Calculated properties

Cu4Au3Zn2 (P-1)
functional: DFT-r2SCAN
colour CIELAB (L*): 88
colour CIELAB (a*): 4
colour CIELAB (b*): 20
colour CIELAB (C*): 20

Ca₂Se₆Y₃ (C2/m)
functional: r2SCAN+rVV10
resistivity times mean free path along worst axis: 45.0 ×10⁻¹⁶ Ω m²

FeTe₄V (Pmn2₁)
functional: r2SCAN+rVV10
states at Fermi level with spin-orbit coupling: 0.40 per eV per atom

Pd2AuZn3 (P4/mmm)
functional: DFT-r2SCAN
volume: 14.5 Å³/atom

CeRh₂Si (Cmcm)
functional: DFT-r2SCAN
interband ε2 (3 eV): 16
interband ε2 (5 eV): 7.3

Cl₄HTl (C2/c)
functional: r2SCAN+rVV10
calculated least direct gap with spin-orbit coupling: 2.76 eV

BaPdPtAl5 (Imm2)
functional: DFT-r2SCAN
remark: metallic, and in good metals electrons carry most of the heat
bulk over shear modulus: 1.47
longitudinal sound speed: 4.87 km/s
transverse sound speed: 2.91 km/s
mean sound speed: 3.22 km/s
Debye temperature: 353 K
minimum lattice thermal conductivity: 0.81 W/(m K)

Cu₄PdSi (C2/m)
functional: DFT-r2SCAN
elastic constant (C11): 253 GPa
elastic constant (C12): 113 GPa
elastic constant (C13): 136 GPa
elastic constant (C22): 227 GPa
elastic constant (C23): 151 GPa
elastic constant (C33): 243 GPa

I₆InK₂Rb₃ (C2/m)
functional: r2SCAN+rVV10
electron effective mass: 0.67 m_e

CuMnGaTe4 (P4122)
functional: r2SCAN+rVV10
site moments (Cu): -0.08 μB
site moments (Mn): 3.68 μB

GaY₅Zn₂ (I4/mcm)
functional: DFT-r2SCAN
nearest neighbours (Zn–Zn): 2.50 Å
nearest neighbours (Y–Zn): 2.96 Å
nearest neighbours (Y–Ga): 3.13 Å

Pd5AuAl6 (Cmmm)
functional: DFT-r2SCAN
formation energy: -0.80 eV/atom

SSe₃SnZr (Pmn2₁)
functional: r2SCAN+rVV10
mean Bader basin volume (Zr): 13.2 Å³
mean Bader basin volume (Sn): 16.1 Å³
mean Bader basin volume (Se): 32.1 Å³
mean Bader basin volume (S): 29.1 Å³

LaNiPtZn (R3m)
functional: DFT-r2SCAN
states at Fermi level with spin-orbit coupling: 0.50 per eV per atom
cohesive energy with spin-orbit coupling: 4.43 eV/atom

CoO₉Se₃Sr₂ (P1̄)
functional: DFT-HSE06
sizes of the largest moments within atomic spheres (Co): 2.62 μB

beta-Mo₈O₂₃
functional: r2SCAN+U
mean Bader basin volume (Mo): 9.2 Å³
mean Bader basin volume (O): 15.1 Å³